First-principles data

Compound, Symmetry, Functional, Result
(NH₄)₂CrF₅·6H₂O, P-3c1, r2SCAN+U+rVV10, effective mass of conduction electrons within the a–b plane 35 m_0; effective electron mass in the c direction 30 m_0
KZnScCl₆, P-31c, r2SCAN+rVV10, effective mass of conduction electrons within the a–b plane 2.8 m_0; effective electron mass in the c direction 41 m_0
C₆H₆N₂O, P2₁/c, r2SCAN+rVV10, m_e* at 15° from [10−1] 2.9 m_0; electron m* (∥ b) 5.4 m_0; m_e* at 32° from [101] 5.7 m_0
C₁₀H₁₇O₂PS, C2, r2SCAN+rVV10, electron effective mass at 21° from the normal to the ab plane 1.6 m_0; m_e* at 13° from [10−1] 3.4 m_0; electron m* (∥ b) 4.7 m_0
FeC₆O₄Cl₂·3H₂O, C2/c, r2SCAN+U+rVV10, electron effective mass along a direction 17° from [001] 3.8 m_0; electron m* (∥ b) 11 m_0; effective mass of conduction electrons along a direction inclined 17° to the reciprocal lattice vector a* 17 m_0
K₃Zn₂SnF₉, P-3m1, r2SCAN, effective mass of conduction electrons within the a–b plane 0.80 m_0; effective electron mass in the c direction 0.83 m_0
HfSnS₃, Pnma, r2SCAN+rVV10, electron m* (∥ b) 0.25 m_0; effective electron mass in the c direction 5.0 m_0; m_e*[100] 9.1 m_0
CaCuGeO₄·H₂O, P2₁/c, r2SCAN, m_e* at 13° from [101] 8.2 m_0; m_e* at 17° from [10−1] 43 m_0
Tl4BrCl3, Pmmm, r2SCAN+rVV10, effective electron mass in the c direction 0.24 m_0; electron m* (∥ b) 0.24 m_0; m_e*[100] 0.30 m_0
Sr₃Fe₃N₅, P-1, r2SCAN, electron effective mass at 14° from the b axis 3.7 m_0; m_e* at 9° from [1−1−1] 5.6 m_0; effective mass of conduction electrons along a direction inclined 26° to the reciprocal lattice vector a* 14 m_0
CrW₂Se₂S₄, R3m, r2SCAN+rVV10, effective mass of conduction electrons within the a–b plane 1.1 m_0
Ag₃PTe₄, Pmn2₁, r2SCAN+rVV10, m_e*[100] 0.086 m_0; electron m* (∥ b) 0.14 m_0; effective electron mass in the c direction 0.18 m_0
alpha-S, Fddd, r2SCAN+rVV10, electron m* (∥ b) 0.89 m_0; effective electron mass in the c direction 2.0 m_0; m_e*[100] 2.5 m_0
MgAl₂O₄, R3m, r2SCAN, effective mass of conduction electrons within the a–b plane 0.41 m_0; effective electron mass in the c direction 0.38 m_0
C₈H₈AgF₃N₄O₃S, P-1, r2SCAN+rVV10, effective mass of electrons at an angle of 5° to the crystallographic a axis 7.5 m_0
SrFePoO₆, C2, r2SCAN+U, m_e* at 22° from [101] 1.6 m_0; electron m* (∥ b) 3.9 m_0; m_e* at 22° from [10−1] 5.0 m_0